cubic SnZnNi [F$\bar{4}$3m] by r2SCAN -> permittivity at 633 nm (ε1) -4.3, permittivity at 633 nm (ε2) 9.7
tetragonal Ga$_3$ZnPt$_{12}$ [P4/mmm] by r2SCAN -> permittivity at 633 nm (ε1) 12, permittivity at 633 nm (ε2) 37
cubic ZnCuPtZr [F$\bar{4}$3m] by r2SCAN -> permittivity at 633 nm (ε1) -0.29, permittivity at 633 nm (ε2) 8.3
hexagonal Ga$_2$Pd$_3$Y [P6$_3$/mmc] by r2SCAN -> permittivity at 633 nm (ε1) -3.5, permittivity at 633 nm (ε2) 7.2